Simulation summary

HSE06+D3(BJ) gives NiNO2F6 (No. 65) (at 1.5 GPa) (remark: without LO-TO splitting) a highest zone-center phonon frequency of 2513 cm-1.
HSE gives YHfSb (P4/nmm) (remark: without LO-TO splitting) a highest zone-center phonon frequency of 181 cm-1.